With LAK, we obtain for tetragonal Pb$_2$NbTiO$_6$ (P4mm, #99) a near-Fermi-level density of states (DOS, window half-width ≈ 0.2 eV) of 0.326 states/eV per atom.